{"formula": "O vacancy plus H close to the interface between monoclinic-phase HfO2(001) and amorphous SiO2", "case": "2.0 angstroms inside the SiO2 (amorphous) from interface 1", "xc": "TASK", "remark": "one site in one model; a metastable level in HSE06; the passivant doesn't stay bonded at the defect; includes a wider rearrangement of the stack; the same calculation in HSE06 missed its lab check", "transition level above valence band of monoclinic HfO2 (+3/+2) [eV]": 4.10}